Calculated properties

| Formula | Theory | Remark | Segregation energy from its most stable site in bulk Ru (negative if bound) [eV] |
|---|---|---|---|
| In diffusion along the (101̄2)[12̄10] symmetric tilt grain boundary in hcp Ru | DFT-r2SCAN | this method missed its lab check | -0.67 |